Ba2CuP2 (No. 36), +1.5% shear deformation between [100] and [001] by r²SCAN → calculated band gap 0.00 eV
Ta2O5 (Pbam), -1% uniaxial strain along [100] by mBJ (remark: doubtful) → hole mass (harmonic mean over directions) 5.284 m_e
Pb4ZnS4Te (No. 87) by PBEsol (remark: doubtful: the gap is so narrow that the bands may be inverted) → electron effective mass 0.22 electron masses
Cu6SnO8 (No. 225) by r²SCAN+D3(BJ) → formation energy -0.91 eV per atom
Bi2LaInO6 (No. 146) by PBEsol → median energy of the optical transitions 5.773 eV
SrTlO6I (No. 149) by optB88-vdW → volume 16.2 Å³ per atom
Hf3Ta2C3N2 (No. 139) by N12 → volume 11.1 Å³ per atom
epsilon-dititanium nitride by SCAN → density of states within about 0.2 eV of the Fermi level 0.462 states/eV per atom
TiNi4Cu5 (No. 123) by PET-OMat-S (machine-learned potential) → volume 11.9 Å³ per atom
LaHI2 (No. 160) by HSE06+D3(BJ) → calculated smallest direct gap 3.943 eV, hole mass (harmonic mean over directions) 2.344 m_e
CoPt2Ni3GeSi5 (No. 25) by r²SCAN-L (remark: doubtful: it includes the strain energy of another functional's geometry) → formation energy -0.28 eV per atom
V4SeTe7 (No. 156), at the lattice parameters of Mo4SeTe7 by rev-vdW-DF2 → magnetic moment 0.29 μB per atom